{"formula": "Cu5SrP3", "sg": "No. 63", "xc": "DFT-r2SCAN", "√⟨v_F²⟩ [10⁵ m/s]": 4.45, "plasma frequency ω_p along a [eV]": 4.33, "plasma frequency along the b axis [eV]": 3.42, "c-axis plasma frequency [eV]": 2.22}